Calculated properties

1. Sc3RuGa2Al3 (P-62m, No. 189): r²SCAN volume 18 Å^3/atom
2. Ag2Au3Ga2 (C2/m): r²SCAN N(EF) including spin-orbit coupling 0.27 per eV per atom
3. Nb3Rh4Pd (Pmma, No. 51): r²SCAN ratio of absorption cross-section to particle volume for a small sphere suspended in water at wavelengths of 400 to 700 nm 9.0 μm²/μm³, ratio of absorption cross-section to particle volume for a small sphere suspended in water at wavelengths of 700 to 1350 nm 3.1 μm²/μm³
4. Ba2TiPoO6 (Fm-3m, No. 225): r²SCAN Ti–O nearest-neighbor distance 1.97 angstrom, Po–O nearest-neighbor distance 2.22 angstrom, Ba–O nearest-neighbor distance 2.97 angstrom